{"compound": "MgScAlO4", "space_group": "Imma, #74", "method": "hybrid DFT (HSE06)", "remark": "doubtful: it includes the strain energy of another functional's geometry", "energy of mixing from MgAl2O4 and MgSc2O4 in the Fd-3m structure [meV/atom]": 53.88}
{"compound": "Mg2Sc3AlO8", "space_group": "R-3m, #166", "method": "DFT (LDA)", "remark": "doubtful: it includes the strain energy of another functional's geometry", "energy of mixing from MgAl2O4 and MgSc2O4 in the Fd-3m structure [meV/atom]": 36.12}